Computed values

| compound | symmetry | case | method | remark | ionization potential (IP) [eV] |
|---|---|---|---|---|---|
| (110)-oriented AlGaInP3 surface | Cmc2_1, No. 36 | 3.9 Å thin film | r²SCAN+D3(BJ) | - | 5.9 |
| SnLa2I2 | P-3m1, No. 164 | sheet, 3-layer slab | DFT (LDA) | - | 4.7 |
| H2Cd2O3 | - | neutral H vacancy in a sheet, 28-atom cell | DFT-HSE06 | doubtful | 4.9 |
| (101)-oriented ZnAu2At4 surface | I-42m, No. 121 | 11.4 Å thin film | HSEsol | - | 5.7 |
| (0001)-oriented ScNa3Br6 surface | P-31c, No. 163 | 6.5 Å thin film | DFT-PBEsol | - | 6.4 |
| (110)-oriented magnesium germanium nitride surface | I-42d, No. 122 | 10.0 Å thin film | revTPSS | - | 5.3 |
| (001)-oriented Nb2MgS4 surface | Pnnm, No. 58 | 8.4 Å thin film | DFT-r2SCAN | - | 4.3 |
| ReWS4 | P-1, No. 2 | sheet, 1L nanosheet | HSE06+D3(BJ) | - | 6.2 |
| In3GaSe4 | Pm | sheet, 2 layers | HSE06@PBE | doubtful | 6.1 |
| (010)-oriented TiSnO3 surface | P2_1/m, No. 11 | 5.6 Å thin film | r²SCAN+rVV10 | - | 5.5 |
| CdVI4 | - | sheet | DFT-HSE06 | - | 6.3 |
| PtSe2 | R-3m | sheet, 3 layers | optB88-vdW | - | 5.2 |
| Mo4TeSe2S5 | - | sheet | DFT-PBEsol | doubtful | 5.4 |
| AsP5 | Cm, No. 8 | sheet, 3-layer slab | rev-vdW-DF2 | doubtful | 5.0 |
| (100)-oriented SiGe surface | C2, No. 5 | 7.9 Å film with H-terminated surfaces | MS-PBEl | - | 5.1 |
| (010)-oriented Ge2Si5C surface | Cm, No. 8 | 5.5 Å thin film | DFT-PBEsol | doubtful: the cells may differ in a second way, such as a distortion that only some of them made, so their differences needn't come from the stated change | 5.0 |